When Sr3MgGe2 [Pn-3m] is calculated with PET-OMAD-S (machine-learned potential), the largest normal-mode wavenumber at the simulation cell's Brillouin-zone center is 155.1 cm-1.
We ran DFT (r2SCAN) on KAlC2O6 [R-3] and found that its theoretical energy gap is 5.37 eV.
When NiAs-type IrSn [P63/mmc] (+1% biaxial strain in the (11-20) plane) is calculated with DFT (r2SCAN), the minimum optical phonon frequency ω_min at the Γ point (imaginary modes negative) is 99.63 cm-1.
We ran vdW-DF-C09 on KLaPo2 [P63/mmc] and found that its minimum optical phonon frequency ω_min at the Γ point (imaginary modes negative) is 23.93 cm-1.
We ran DFT-PBEsol on MoRu [P4/nmm] and found that its electronic DOS in a window of about ±0.2 eV centered on the Fermi energy is 1.096 states/eV per atom, its average band velocity magnitude at E_F is 3.394 10⁵ m/s, its intraband plasma frequency ω_p (isotropic average) is 5.811 eV, its bare in-plane plasma frequency ω_p,ab is 6.486 eV, its direction-averaged resistivity scaling figure of merit (ρ_0λ) is 6.673 10⁻¹⁶ Ω m² and its resistivity–mean free path product in the basal plane is 5.551 10⁻¹⁶ Ω m².
We ran hybrid DFT (HSE06) on Ca2P2O7 [C2/m] and found that its theoretical energy gap is 7.17 eV. As measured, Ca2P2O7 (phase not stated) has an optical gap of 8.3 eV.
When K2BaMoWO8 [R3m] is calculated with DFT (r2SCAN) (remark: doubtful: the cell and its end members may not have kept one structure), the ΔH_mix relative to K2BaMo2O8 (R-3m) and K2BaW2O8 (R-3m) is 0.094 meV/atom.
When TaTi2SiC4 [P3m1] (-2.4% strain applied along the [0001] axis) is calculated with DFT (r2SCAN), the minimum optical phonon frequency ω_min at the Γ point (imaginary modes negative) is 85.99 cm-1.
When Sc2CuSn [P4/mmm] is calculated with DFT-PBEsol (remark: without LO-TO splitting), the highest-frequency Γ mode without LO–TO splitting is 242 cm-1.
We ran DFT (r2SCAN) on In2S3 [Imm2] (-1% strain applied along the [100] axis) and found that its first-shell S bond distance (max.) is 2.512 Å and its average Poisson strain is 0.260 %.
When scheelite-type YVO4 (under biaxial strain of -3% in the (100) plane) is calculated with hybrid DFT (HSE06), the theoretical energy gap is 4.22 eV. Measurements on unstrained YVO4 (I41/amd) find an optical gap of 4.0 eV (absorption edge, approximate).
We ran HSEsol on Ru3Pt [Pm-3m] and found that its electronic DOS in a window of about ±0.2 eV centered on the Fermi energy is 0.720 states/eV per atom and its average band velocity magnitude at E_F is 7.742 10⁵ m/s.
When MgYLu2O [P4/mmm] is calculated with DFT (r2SCAN), the ρ_ph(300 K) in the ab plane is 36.87 μΩ cm, the phonon-limited resistivity along the c axis at room temperature is 33.39 μΩ cm, the electron-phonon interaction constant lambda is 0.375 and the electron mean free path (EMFP) at room temperature is 6.383 nm.
When RaSrSTe [R3m] (+2% strain applied along the [0001] axis) is calculated with DFT (r2SCAN), the minimum optical phonon frequency ω_min at the Γ point (imaginary modes negative) is 65.19 cm-1, the relative permittivity ε_r (electronic contribution, averaged over directions) is 4.876, the directionally averaged long-wavelength refractive index is 2.208 and the n_e − n_o is 0.013.
We ran hybrid DFT (HSE06) on Cu2Al3 [P-3m1] (+1% strain applied along the [11-20] axis) and found that its minimum optical phonon frequency ω_min at the Γ point (imaginary modes negative) is 116.8 cm-1.
We ran DFT (LDA) on Na2HgTe2 [I4/mmm] and found that its enthalpy of formation is -0.49 eV/atom.
When Y2Co3Ge [R-3m] is calculated with HSE12, the theoretical energy gap is 0.00 eV.
We ran r2SCAN+D3(BJ) on ZrMo2Se8 [C2/m] and found that its enthalpy of formation is -0.45 eV/atom.
We ran DFT (r2SCAN) on Ti2Zn2InGa [P-6m2] and found that its enthalpy of formation is -0.26 eV/atom.
We ran SOGGA11 on Sc2ZnO4 [R3m] (remark: without LO-TO splitting) and found that its highest-frequency Γ mode without LO–TO splitting is 604 cm-1.
We ran hybrid DFT (HSE06) on FeAlO4 [P21/c] (remark: not the ground state) and found that its largest local magnetic moment (spin contribution) is 2.530 Bohr magnetons.
We ran DFT-PBEsol on K3InP2 [Ibam] (remark: doubtful) and found that its relative permittivity ε_r (electronic contribution, averaged over directions) is 6.718 and its directionally averaged long-wavelength refractive index is 2.592.
We ran DFT-PBEsol on NaRa2O6I [Fm-3m] (remark: doubtful) and found that its harmonic average of the effective mass of holes over crystal directions is 2.300 m_e.
We ran rVV10 on In3AlPSb3 [Amm2] and found that its cell volume per atom is 32.7 Å³ per atom.
We ran DFT (r2SCAN) on ordered Ge0.125Si0.875 [R3] and found that its electronic DOS in a window of about ±0.2 eV centered on the Fermi energy is 0.055 states/eV per atom, its VRH shear modulus G is 73.01 GPa, its polycrystalline Young's modulus (Hill) is 172.0 GPa, its single-crystal elastic constant C11 is 185.9 GPa, its single-crystal elastic constant C12 is 39.16 GPa and its single-crystal elastic constant C13 is 41.43 GPa.
We ran hybrid DFT (HSE06) on BaSrBiF [P4/nmm] (on the lattice of BaCaBiF) and found that its theoretical energy gap is 1.17 eV.
When Mg2ZnO3 [I4/mmm] (at 4 GPa) is calculated with DFT (r2SCAN), the length of lattice vector a is 2.968 Å, the unit cell dimension c is 12.57 Å, the volumetric mass density is 4.859 g/cc, the mean nearest-neighbour (NN) spacing is 2.085 Å, the shortest Mg–neighbor distance in the first coordination shell is 2.082 Å and the first-shell Mg bond distance (max.) is 2.099 Å.
We ran optB88-vdW on InAl2N3 [P-3m1] (-0.8% strain applied along the [11-20] axis) and found that its strain energy is 0.767 meV/atom and its uniaxial stress σ (positive in tension) is -2.992 GPa.
When Ta2WV2C5 [P3m1] is calculated with optPBE-vdW, the theoretical energy gap is 0.00 eV.
We ran Stillinger-Weber (force field) on Cd2HgZnTe4 [Pm] and found that its cell volume per atom is 32.4 Å³ per atom.
When Ba2MoZnN [P4/mmm] is calculated with DFT-PBEsol, the cell volume per atom is 25.4 Å³ per atom.
When Ga8PAs5Sb2 [R3m] is calculated with DFT-PBEsol (remark: without LO-TO splitting), the highest-frequency Γ mode without LO–TO splitting is 347 cm-1.